r2SCAN+rVV10 run on single Si adatom on monolayer MoTe₂ (remark: functionals disagree on its spin) finished: distance to the nearest Te atom (at the easiest hop's saddle) = 2.68 Å, height above the clean surface's outermost atom (at the easiest hop's saddle) = 2.05 Å, Bader charge (at the easiest hop's saddle) = 0.23 e, magnitude of its Hirshfeld spin moment (at the easiest hop's saddle) = 0.88 μB